formula	space group	case	functional	remark	result
rhombohedral MoAsF6	R-3, no. 148	-	MACE-MPA-0 (machine-learned potential)	-	mean atomic volume 15.7 Å³/atom
tetragonal Pt5Ir3	P4/mmm, no. 123	-	r2SCAN	-	calculated density 21.55 g/cm3; average nearest-neighbor distance 2.741 angstrom; lattice parameter a 2.770 angstrom; unit-cell parameter c 15.58 angstrom; average Pt-site bond length (12 nearest neighbors) 2.773 angstrom
tetragonal Ga5FeNb	P4/mmm, no. 123	-	PBEsol	-	formation energy -0.24 eV/atom
LaAgSbF	P4/nmm	-3% uniaxial strain along [001], other dimensions held	r2SCAN	-	average nearest-neighbor distance 2.716 angstrom; shortest Ag–neighbor distance in the first coordination shell 2.830 angstrom; distance from silver to the furthest atom in its first coordination sphere 3.038 angstrom
triclinic C10H4O2S4	P-1, no. 2	-	mBEEF	-	theoretical VBM–CBM gap 1.30 eV
TaZnPd6	P-6m2	-	PET-OMat-S (machine-learned potential)	without LO-TO splitting	ω_max(Γ) 219 cm^-1
monoclinic Zn4BeMgS6	Cm, no. 8	-	HSE06	-	formation energy -1.06 eV/atom
stannite-type CdCu2SiTe4	-	-	PBEsol+D3(BJ)	-	formation energy 0.05 eV/atom